{"formula": "substitutional Ti at the W site 5.1 Å below the Si-terminated (112) surface of tetragonal WSi₂", "xc": "RPBE on rescaled rev-vdW-DF2 geometries", "remark": "the same calculation in rev-vdW-DF2 missed its lab check on pure metals", "reaction energy ΔE for host + Ti(s) → Ti-substituted host + W(s) [eV]": -0.27}
{"formula": "single F-for-Si substitution in the terminating Si plane of Mo₃Si(110)", "case": "fluorine relaxes away from the ideal site", "xc": "RPBE on rescaled rev-vdW-DF2 geometries", "remark": "the same calculation in rev-vdW-DF2 missed its lab check on pure metals", "F_Si defect formation energy with chemical potentials fixed by gas-phase HF minus ½ H₂ for F and the elemental solid for Si [eV]": 1.41, "impurity segregation energy, E(this site) − E(same site type 3.2 Å deep) [eV]": -3.79}
{"formula": "one Hf atom replacing one Si atom 4.4 Å under the Si-terminated (112) face of MoSi₂ in its tetragonal form", "xc": "rev-vdW-DF2", "remark": "this method missed its lab check on pure metals", "reaction energy ΔE for host + Hf(s) → Hf-substituted host + Si(s) [eV]": 1.07}
{"formula": "one Ge atom filling a single Si vacancy 4.4 Å beneath the Co/Si-terminated (100) facet of CoSi", "xc": "rev-vdW-DF2", "remark": "this method missed its lab check on pure metals; the clean slab may be magnetic", "reaction energy ΔE for host + Ge(s) → Ge-substituted host + Si(s) [eV]": 0.96}
{"formula": "Ir in place of one Si atom 1.5 Å below the Si-terminated CoSi2(111) surface", "xc": "r²SCAN+rVV10 on rescaled rev-vdW-DF2 geometries", "remark": "the same calculation in rev-vdW-DF2 missed its lab check on pure metals; the thin clean slab is slightly more stable with its upper planes slid", "reaction energy ΔE for host + Ir(s) → Ir-substituted host + Si(s) [eV]": 0.68, "impurity segregation energy, E(this site) − E(same site type 6.1 Å deep) [eV]": 0.26}
{"formula": "substitutional Ti atom in the top layer of Rh(100)", "xc": "BEEF-vdW on rescaled rev-vdW-DF2 geometries", "remark": "the same calculation in rev-vdW-DF2 missed its lab check on pure metals", "reaction energy ΔE for host + Ti(s) → Ti-substituted host + Rh(s) [eV]": -1.92, "impurity segregation energy, E(this site) − E(same site type 3.7 Å deep) [eV]": 0.27}
{"formula": "substitutional Cl on one Si site 3.1 Å below the Si-terminated C54-TiSi₂(111) surface", "case": "indexed with a < b < c", "xc": "rev-vdW-DF2", "remark": "this method missed its lab check on pure metals; the clean surface is partly reconstructed", "Cl_Si defect formation energy with chemical potentials fixed by gas-phase HCl minus ½ H₂ for Cl and the elemental solid for Si [eV]": 1.85, "impurity segregation energy, E(this site) − E(same site type 4.4 Å deep) [eV]": -0.07}
{"formula": "one Ir atom filling a single Sc vacancy 4.9 Å beneath the Al/Sc-terminated (111) facet of Al₃Sc", "xc": "rev-vdW-DF2", "remark": "this method missed its lab check on pure metals", "reaction energy ΔE for host + Ir(s) → Ir-substituted host + Sc(s) [eV]": 1.39}
{"formula": "one F atom filling a single Ir vacancy 4.4 Å beneath the Al/Ir-terminated (110) facet of IrAl", "xc": "rev-vdW-DF2", "remark": "this method missed its lab check on pure metals", "F_Ir defect formation energy with chemical potentials fixed by gas-phase HF minus ½ H₂ for F and the elemental solid for Ir [eV]": 2.65}
{"formula": "Ga_Ni defect 3.8 Å beneath the Si-terminated (111) surface of NiSi₂", "xc": "r²SCAN+rVV10 on rescaled rev-vdW-DF2 geometries", "remark": "the same calculation in rev-vdW-DF2 missed its lab check on pure metals", "E_sub (Ga from GaH₃(g) − 3/2 H₂(g), Ni to FM bulk Ni) [eV]": 2.24}
{"formula": "Ni_Pt defect 4.0 Å beneath the Si-terminated (011) surface of PtSi", "case": "indices refer to a cell with b < a < c", "xc": "RPBE on rescaled rev-vdW-DF2 geometries", "remark": "the same calculation in rev-vdW-DF2 missed its lab check on pure metals", "substitutional defect formation energy E_f (μ_Ni from ferromagnetic bulk Ni, μ_Pt from bulk Pt) [eV]": 0.35}
{"formula": "single Mg-for-Si substitution in the terminating Si plane of TaSi₂(101̄2)", "xc": "RPBE on rescaled rev-vdW-DF2 geometries", "remark": "the same calculation in rev-vdW-DF2 missed its lab check on pure metals", "reaction energy ΔE for host + Mg(s) → Mg-substituted host + Si(s) [eV]": 1.06, "impurity segregation energy, E(this site) − E(same site type 4.2 Å deep) [eV]": -0.50}
{"formula": "substitutional H at the Ni site 4.0 Å below the Ni/Si-terminated NiSi(111) surface", "case": "axes b < a < c, H sits at the side of the vacancy, whose formation is included", "xc": "RPBE on rescaled rev-vdW-DF2 geometries", "remark": "the same calculation in rev-vdW-DF2 missed its lab check on pure metals", "substitution energy (H taken from gaseous ½ H2, Ni returned to ferromagnetic solid Ni) [eV]": 2.50}
{"formula": "Mg in place of one Ir atom 2.2 Å below the stepped Ir(211) surface", "xc": "rev-vdW-DF2", "remark": "this method missed its lab check on pure metals", "reaction energy ΔE for host + Mg(s) → Mg-substituted host + Ir(s) [eV]": -1.07, "impurity segregation energy, E(this site) − E(same site type 4.6 Å deep) [eV]": -0.56}
{"formula": "N in place of one Si atom 5.3 Å below the Si-terminated ZrSi2(021) surface", "case": "axes c < a < b", "xc": "BEEF-vdW on rescaled rev-vdW-DF2 geometries", "remark": "the same calculation in rev-vdW-DF2 missed its lab check on pure metals", "E_form(N_Si) with respect to NH₃(g) − 3/2 H₂(g) and solid Si [eV]": 3.03}
{"formula": "Mg in place of one Si atom 4.2 Å below the Si-terminated MnP-type RhSi(011) surface", "case": "axes b < a < c", "xc": "RPBE on rescaled rev-vdW-DF2 geometries", "remark": "the same calculation in rev-vdW-DF2 missed its lab check on pure metals", "reaction energy ΔE for host + Mg(s) → Mg-substituted host + Si(s) [eV]": 1.52}
{"formula": "stepped Ru(101̄5) with one Ru atom at a depth of 0.8 Å replaced by P", "xc": "BEEF-vdW on rescaled rev-vdW-DF2 geometries", "remark": "the same calculation in rev-vdW-DF2 missed its lab check on pure metals", "E_form(P_Ru) with respect to PH₃(g) − 3/2 H₂(g) and solid Ru [eV]": -1.36, "impurity segregation energy, E(this site) − E(same site type 3.9 Å deep) [eV]": -1.67}
{"formula": "B_Ti defect 4.5 Å below the Ti(0001) surface", "xc": "r²SCAN+rVV10 on rescaled rev-vdW-DF2 geometries", "remark": "the same calculation in rev-vdW-DF2 missed its lab check on pure metals; magnetic, but relaxed without spin", "E_form(B_Ti) with respect to BH₃(g) − 3/2 H₂(g) and solid Ti [eV]": -0.54}
{"formula": "amorphous W₃₉Si₂₃N₃₈ with one W atom replaced by Cu", "case": "mean value over the sites sampled", "xc": "RPBE on r²SCAN geometries", "remark": "not checked against measurements; a learned potential made the glass", "substitution energy relative to bulk Cu and bulk W [eV]": 0.38}
{"formula": "amorphous Ru₅₀Zr₅₀ with one Zr atom replaced by Rh", "case": "mean value over the sites sampled", "xc": "PBEsol on r²SCAN geometries", "remark": "not checked against measurements; a learned potential made the glass; only 1 site gave a value", "substitution energy relative to bulk Rh and bulk Zr [eV]": 1.17}
{"formula": "B in place of one Ta atom 3.3 Å below the N-terminated ε-TaN(10-11) surface", "case": "B relaxes off the site", "xc": "r²SCAN+rVV10 on rescaled rev-vdW-DF2 geometries", "remark": "the same calculation in rev-vdW-DF2 missed its lab check on pure metals", "E_form(B_Ta) with respect to BH₃(g) − 3/2 H₂(g) and solid Ta [eV]": 2.97}
{"formula": "substitutional In at the Al site 2.1 Å below the Al/Ni-terminated NiAl(110) surface", "xc": "BEEF-vdW on rescaled rev-vdW-DF2 geometries", "remark": "the same calculation in rev-vdW-DF2 missed its lab check on pure metals", "E_form(In_Al) with respect to InH₃(g) − 3/2 H₂(g) and solid Al [eV]": -0.33, "impurity segregation energy, E(this site) − E(same site type 4.2 Å deep) [eV]": 0.06}
{"formula": "Al-terminated Al₃Ta(110) slab with I substituted at one Al site 4.0 Å below the surface", "xc": "BEEF-vdW on rescaled rev-vdW-DF2 geometries", "remark": "the same calculation in rev-vdW-DF2 missed its lab check on pure metals", "I_Al defect formation energy with chemical potentials fixed by gas-phase HI minus ½ H₂ for I and the elemental solid for Al [eV]": 4.81}
{"formula": "N_Ru defect 4.3 Å beneath the Al-terminated (100) surface of RuAl", "case": "nitrogen relaxes away from the ideal site", "xc": "RPBE on rescaled rev-vdW-DF2 geometries", "remark": "the same calculation in rev-vdW-DF2 missed its lab check on pure metals", "E_form(N_Ru) with respect to NH₃(g) − 3/2 H₂(g) and solid Ru [eV]": 3.30}
{"formula": "Ge in place of one Al atom in the top plane of the Al-terminated γ-TiAl(110) surface", "case": "indices of the four-atom cell", "xc": "RPBE on rescaled rev-vdW-DF2 geometries", "remark": "the same calculation in rev-vdW-DF2 missed its lab check on pure metals", "reaction energy ΔE for host + Ge(s) → Ge-substituted host + Al(s) [eV]": -0.57, "impurity segregation energy, E(this site) − E(same site type 5.5 Å deep) [eV]": -0.42}
{"formula": "Ru in place of one Mo atom 1.4 Å below the Mo(100) surface", "xc": "RPBE on rescaled rev-vdW-DF2 geometries", "remark": "the same calculation in rev-vdW-DF2 missed its lab check on pure metals", "reaction energy ΔE for host + Ru(s) → Ru-substituted host + Mo(s) [eV]": 0.51, "impurity segregation energy, E(this site) − E(same site type 4.6 Å deep) [eV]": 0.11}
{"formula": "O_W defect 2.2 Å below the W(110) surface", "case": "oxygen relaxes away from the ideal site", "xc": "r²SCAN+rVV10 on rescaled rev-vdW-DF2 geometries", "remark": "the same calculation in rev-vdW-DF2 missed its lab check on pure metals", "O_W defect formation energy with chemical potentials from gas-phase H₂O minus H₂ for O and the elemental solid for W [eV]": 3.30, "impurity segregation energy, E(this site) − E(same site type 4.4 Å deep) [eV]": -0.12}
{"formula": "Si in place of one Ta atom 2.2 Å below the Ta(110) surface", "xc": "r²SCAN+rVV10 on rescaled rev-vdW-DF2 geometries", "remark": "the same calculation in rev-vdW-DF2 missed its lab check on pure metals", "reaction energy ΔE for host + Si(s) → Si-substituted host + Ta(s) [eV]": -0.37, "impurity segregation energy, E(this site) − E(same site type 4.6 Å deep) [eV]": 0.27}
{"formula": "Sb in place of one Ru atom 4.2 Å below the Ru/Si-terminated CsCl-type RuSi(110) surface", "xc": "rev-vdW-DF2", "remark": "this method missed its lab check on pure metals", "E_form(Sb_Ru) with respect to SbH₃(g) − 3/2 H₂(g) and solid Ru [eV]": 3.97}
{"formula": "Zn_Si defect 5.4 Å beneath the Sc-terminated (010) surface of ScSi", "case": "axes c < a < b", "xc": "BEEF-vdW on rescaled rev-vdW-DF2 geometries", "remark": "the same calculation in rev-vdW-DF2 missed its lab check on pure metals; run without spin, though it may be magnetic", "reaction energy ΔE for host + Zn(s) → Zn-substituted host + Si(s) [eV]": 1.10}
{"formula": "Ti_Al defect in the first atomic plane of the Al-terminated (001) facet of θ-CuAl₂", "xc": "RPBE on rescaled rev-vdW-DF2 geometries", "remark": "the same calculation in rev-vdW-DF2 missed its lab check on pure metals", "reaction energy ΔE for host + Ti(s) → Ti-substituted host + Al(s) [eV]": 0.22, "impurity segregation energy, E(this site) − E(same site type 4.7 Å deep) [eV]": 0.51}
{"formula": "Br in place of one Si atom 0.6 Å below the Ni-terminated δ-Ni2Si(100) surface", "case": "axes b < a < c, Br relaxes off the site", "xc": "BEEF-vdW on rescaled rev-vdW-DF2 geometries", "remark": "the same calculation in rev-vdW-DF2 missed its lab check on pure metals; the clean slab may be magnetic", "Br_Si defect formation energy with chemical potentials fixed by gas-phase HBr minus ½ H₂ for Br and the elemental solid for Si [eV]": 0.29}